Computed values

| compound | case | theory | remark | result |
|---|---|---|---|---|
| amorphous Ga-Zn oxide (Ga:Zn = 1:5) | O atom (neighbours Zn at 1.93 Å (which has 3 O), Zn at 1.97 Å (4 O), Zn at 2.01 Å (4 O), Zn at 2.02 Å (4 O); 2.79 Å from the defect) at an O vacancy (charge 0; the missing O was bonded to 5 Zn; nearest metals Zn at 1.9 Å, Zn at 2.0 Å, Zn at 2.1 Å, Zn at 2.4 Å and Zn at 2.6 Å) | r2SCAN ΔSCF | not checked against measurements; a learned potential made the glass | O 1s core-level shift (CLS) from the mean O binding energy in the pristine film -0.02 eV |
| indium zinc oxide (amorphous, 5 In per 1 Zn) | O atom (of a hydroxyl; neighbours Zn at 2.02 Å (which has 4 O), In at 2.19 Å (5 O), In at 2.35 Å (6 O); H at 0.988 Å; 0.99 Å from the defect) at two interstitial H from a split H2 (charge 0; as one H on metal and a hydroxyl; the metals nearest to either H are In at 1.8 Å, Zn at 2.3 Å, In at 2.6 Å, In at 2.8 Å and In at 3.2 Å) | HSE06 ΔSCF on r2SCAN geometries | a learned potential made the glass | O 1s core-level shift (CLS) from the mean O binding energy in the pristine film 1.08 eV |
| amorphous In-Ga-Zn-O (In:Ga:Zn = 3:2:1) | O atom (neighbours Ga at 1.90 Å (which has 5 O), Zn at 1.93 Å (4 O), Zn at 1.97 Å (5 O), In at 2.64 Å (5 O); 2.66 Å from the defect) at an O vacancy (charge +2; the missing O was bonded to 2 In, 1 Ga and 1 Zn; nearest metals In at 2.4 Å, In at 2.5 Å, Ga at 2.6 Å, Zn at 2.9 Å and Zn at 3.0 Å) | r2SCAN ΔSCF | not checked against measurements; a learned potential made the glass; without the cell's charged background, about 0.2 eV higher per unit of positive charge | O 1s core-level shift (CLS) from the mean O binding energy in the pristine film 0.13 eV |
| bilayer of a-Al2O3 on top of a-InGaZn4O7 | O atom (bonded to 2 Al at 1.80 to 1.97 Å, 1 Ga at 1.89 Å and 1 Zn at 2.19 Å; 4.6 Å from the defect's centre; 0.4 Å into the amorphous Al2O3 from the interface) at an O vacancy (charge +2; 1.4 Å into the amorphous InGaZn4O7 from the interface) in a stack | r2SCAN ΔSCF on HSE06 geometries | atoms' shifts narrowly missed their lab check; one small model of the interface | defect-induced shift in the O 1s binding energy of the same atom 0.71 eV |
| hydroxylated bixbyite In2O3(111), with 3.4 bridging OH per nm² | O atom (in C2H3O2; bonded to C, and to In of the surface; accepting an H bond from O) of reacted acetic acid (split into C2H3O2 (on In) and H (on O)), coverage 0.56 per nm² | HSE06 ΔSCF on r2SCAN+rVV10 geometries | not checked against measurements; other products may be lower | chemical shift ΔEb of the oxygen 1s binding energy relative to oxygen bonded to carbon in AcOH vapour -1.85 eV |
| bare (0001) β-Si3N4 | O atom (bonded to H and O, and to Si of the surface) of intact adsorbed H2O2, surface coverage 0.67 nm⁻² | r2SCAN ΔSCF on r2SCAN+rVV10 geometries | not checked against measurements; the surface is metastable, as it has a lower form; at best metastable, as a reacted form is lower; less sure, as electrons probably drifted into a level that the hole pulls down | O 1s core-level shift (CLS) referenced to the O with H and O as bonded neighbors in isolated gas-phase H2O2 0.17 eV; final-state contribution to the O 1s core-level shift vs. gas-phase H2O2 O bonded to H and O -2.80 eV |
| aminated monoclinic HfO2(001) (bridging NH2: 3.8 nm⁻², bridging OH: 3.8 nm⁻²) | O atom (in ClMoO2; bonded to Mo, and to Hf of the surface) of the adsorbed product of the step N-H* + MoO2Cl2 → N-MoO2Cl* + HCl, surface coverage 0.95 nm⁻² | PBEsol ΔSCF on r2SCAN+rVV10 geometries | its lab check passed, but had no case like this; the surface is metastable, as it has a lower form; the product may have lower forms | O 1s BE shift from the substrate signal 0.13 eV |
| amorphous HfO2 on amorphous In2O3 | O atom (bonded to 1 H at 0.97 Å and 3 In at 2.11 to 2.35 Å; bonded to the added H; 2.3 Å into the amorphous In2O3 from the interface) at an O vacancy with added NH (charge +5; spin moment 1 μB; 1.3 Å into the amorphous In2O3 from the interface) in a stack | HSE06 ΔSCF | atoms' shifts narrowly missed their lab check; one small model of the interface; the mean of any spin-split line; includes a wider rearrangement of the stack; atoms move off their sites; the passivant doesn't stay bonded at the defect | defect-induced shift in the O 1s binding energy of the same atom 2.46 eV |